Simulation summary

[LAK on r2SCAN geometries] amorphous In-Ga-Zn oxide (In:Ga:Zn = 5:1:6), O atom (bonded to 3 In and 1 Zn; 2.64 Å from the defect) at interstitial H (charge +1; as a hydroxyl; nearest metals In at 2.6 Å, Zn at 2.7 Å, In at 2.8 Å, In at 2.8 Å and Ga at 2.9 Å) (remark: such values missed their lab check; a learned potential made the glass): ¹⁷O quadrupole coupling constant (C_Q) = -3.19 MHz
[LAK on r2SCAN geometries] amorphous InZnO_x (In/Zn = 1/2), O atom (bonded to 1 In and 3 Zn; 3.18 Å from the defect) at an O vacancy (charge +2; the missing O was bonded to 2 In and 2 Zn; nearest metals Zn at 2.2 Å, Zn at 2.7 Å, In at 2.8 Å, In at 3.0 Å and Zn at 3.1 Å) (remark: such values missed their lab check; a learned potential made the glass): ¹⁷O quadrupole coupling constant (C_Q) = -2.68 MHz
[r²SCAN] amorphous oxide with a metal composition of In:Ga:Zn = 1:4:1, O atom (bonded to 2 In, 1 Ga and 1 Zn at 1.94 to 2.17 Å), undefected host, quenched structure no. 4 (remark: such values missed their lab check; a learned potential made the glass): ¹⁷O quadrupole coupling constant (C_Q) = -2.98 MHz, EFG tensor asymmetry = 0.55
[r²SCAN] amorphous Ga-Zn oxide (Ga:Zn = 5:1), O atom (bonded to 3 Ga; 2.86 Å from the defect) at an O vacancy with one H 2.2 Å away (charge -1; as H on metal; the missing O was bonded to 2 Ga and 1 Zn; the metals nearest to the vacant site are Ga at 1.6 Å, Ga at 1.7 Å, Zn at 2.4 Å, Ga at 3.0 Å and Ga at 3.1 Å) (remark: such values missed their lab check; a learned potential made the glass; metals trap two of the electrons): ¹⁷O quadrupole coupling constant (C_Q) = 5.75 MHz, EFG tensor asymmetry = 0.35
[LAK on r2SCAN geometries] amorphous InGaO_x (In/Ga = 2/1), O atom (bonded to 2 In and 1 Ga; to 3 In and 1 Ga without the defect; 3.06 Å from the defect) at an O vacancy with one H 2.6 Å away (charge -1; as H on metal; the missing O was bonded to 2 In and 1 Ga; the metals nearest to the vacant site are In at 1.4 Å, In at 1.9 Å, Ga at 2.2 Å, In at 3.4 Å and In at 3.4 Å) (remark: such values missed their lab check; a learned potential made the glass; metals trap two of the electrons, and in HSE06 such forms are almost never as stable as charge +1; the sign means little, as η is near 1): ¹⁷O quadrupole coupling constant (C_Q) = 4.40 MHz
[LAK on r2SCAN geometries] amorphous In-Zn oxide (In:Zn = 5:1), O atom (bonded to 3 In and 1 Zn; 3.03 Å from the defect) at an O vacancy (charge +2; the missing O was bonded to 3 In and 1 Zn; nearest metals Zn at 1.3 Å, In at 2.3 Å, In at 2.4 Å, In at 2.9 Å and Zn at 3.2 Å) (remark: such values missed their lab check; a learned potential made the glass; includes a lasting rearrangement of the glass): ¹⁷O quadrupole coupling constant (C_Q) = -1.41 MHz
[HSE06 on r2SCAN geometries] amorphous oxide with a metal composition of In:Ga:Zn = 1:3:2, O atom (bonded to 1 Ga and 2 Zn; to 1 In, 1 Ga and 2 Zn without the defect; 2.73 Å from the defect) at an O vacancy with one H 2.2 Å away (charge -1; as H on metal; the missing O was bonded to 3 Ga; the metals nearest to the vacant site are Ga at 1.6 Å, Ga at 1.6 Å, Ga at 2.5 Å, Ga at 3.2 Å and Ga at 3.3 Å) (remark: such values missed their lab check; a learned potential made the glass; metals trap two of the electrons, and in HSE06 such forms are almost never as stable as charge +1): ¹⁷O quadrupole coupling constant (C_Q) = -2.63 MHz
[r²SCAN] amorphous GaZnO_x (Ga/Zn = 1/5), O atom (bonded to 4 Zn at 1.96 to 2.03 Å) (the lower in coupling of 2 such), undefected host, quenched structure no. 3 (remark: such values missed their lab check; a learned potential made the glass): ¹⁷O quadrupole coupling constant (C_Q) = -1.17 MHz, EFG tensor asymmetry = 0.61